DFT results

compound, symmetry, theory, result
PaCsOS2, P21/m, r2SCAN+rVV10 shifted to the HSE06 gap, static index of refraction (electronic only) 2.07; high-frequency relative permittivity 4.30; refractive index at a wavelength of 589 nm 2.17; static electronic birefringence 0.238; birefringence at a wavelength of 589 nm 0.305; Abbe value 14
Rb2As2Se3S, P1, r2SCAN+rVV10 shifted to the HSE06 gap, static index of refraction (electronic only) 2.45; high-frequency relative permittivity 5.99; refractive index at a wavelength of 589 nm 2.80; static electronic birefringence 0.818; birefringence at a wavelength of 589 nm 1.327; direct optical absorption onset E_onset at 1 μm⁻¹ 2.52 eV